Simulation summary

Task: estimate the B3LYP-D4/C-PCM with 12 explicit outer waters result for [Bi(C2H6O7P2)(H2O)6]+ in water (dodecahedral, singlet, ligand bound by 2 phosphoryl O, protonated at alcohol O and phosphoryl O ×2; ligand, in any protonation state: 1-hydroxyethane-1,1-diphosphonate).
Answer: mean Bi–O_phosphoryl distance 2.321 Å, mean bismuth–oxygen distance for inner-sphere water ligands 2.595 Å, number of hydrogen bonds donated to outer-sphere water molecules 12 and no. of H-bonds accepted from outer H₂O 7